First-principles data

r2SCAN+rVV10 run on Be3TiN3 (space group P63/mmc) finished: magnetic moment = 0.00 μB/atom
r2SCAN+rVV10 run on ordered Hg0.5Cd0.5Se (space group Pna21) finished: magnetic moment = 0.00 μB/atom
r2SCAN+rVV10 run on K5InTe4 (space group I-4) finished: magnetic moment = 0.00 μB/atom
PBE run on Li3I2Br (space group P42/mmc) finished: magnetic moment = 0.00 μB/atom
LDA run on BaCu2As2 (space group I4/mmm) finished: magnetic moment = 0.00 μB/atom
PBEsol run on BaNi2V2O8 (space group R-3) finished: magnetic moment = 0.00 μB/atom
r2SCAN+rVV10 run on As2O3 (space group R3m) finished: magnetic moment = 0.00 μB/atom
r2SCAN+U run on NiFeO(AsO4) (space group Imma) finished: magnetic moment = 0.38 μB/atom
r2SCAN+rVV10 run on CsNaTiS3 (space group Cmcm) finished: magnetic moment = 0.00 μB/atom
r2SCAN run on CaCo (space group P63/mmc) finished: magnetic moment = 0.00 μB/atom
r2SCAN run on CuCr5S8 (space group I-4m2) finished: magnetic moment = 1.07 μB/atom
HSEsol run on KHgP (space group P63/mmc) finished: magnetic moment = 0.00 μB/atom
PBEsol run on Li5Ca2Zr3N7 (space group R3m) finished: magnetic moment = 0.00 μB/atom
PBEsol run on La4ThP3S2 (space group I4/mmm) finished: magnetic moment = 0.00 μB/atom
PBE run on Pd2Si (space group P-62m) finished: magnetic moment = 0.00 μB/atom
r2SCAN+U run on Sr2FeInO5 (space group Pnma) finished: magnetic moment = 0.00 μB/atom
r2SCAN run on KLa2Cu2As3 (space group R3m) finished: magnetic moment = 0.00 μB/atom
PBE run on TlLuO2 (space group P63/mmc) finished: magnetic moment = 0.00 μB/atom
r2SCAN run on Ba2PbIrO6 (space group C2/m) finished: magnetic moment = 0.00 μB/atom
HSEsol run on LuInN2 (space group I41/amd) finished: magnetic moment = 0.00 μB/atom
r2SCAN+rVV10 run on SrBrCl (space group P3m1) finished: magnetic moment = 0.00 μB/atom
HSE06+D3 run on ordered PdI0.5Br1.5 (space group Cc) finished: magnetic moment = 0.00 μB/atom
r2SCAN run on GaGeTe (space group R-3m) finished: magnetic moment = 0.00 μB/atom
HSE06 run on Ba2LaBiO6 (space group Fm-3m) finished: magnetic moment = 0.00 μB/atom
PBE run on Na4SiS4 (space group P-43m) finished: magnetic moment = 0.00 μB/atom
HSE06 run on Cs2ThF6 (space group P-3m1) finished: magnetic moment = 0.00 μB/atom
PBE run on NaCl finished: magnetic moment = 0.00 μB/atom
r2SCAN+rVV10 run on Ag3Hg2In3Te8 (space group P-4) finished: magnetic moment = 0.00 μB/atom
r2SCAN run on Ba2SeCl3 (space group I4/mmm) finished: magnetic moment = 0.00 μB/atom
r2SCAN run on CsLi4CrTe4 (space group Imma) finished: magnetic moment = 0.00 μB/atom
r2SCAN run on ordered In0.5Al0.5F2 (space group P4/mbm) finished: magnetic moment = 0.00 μB/atom
r2SCAN run on PtRuF8 (space group P-1) finished: magnetic moment = 0.00 μB/atom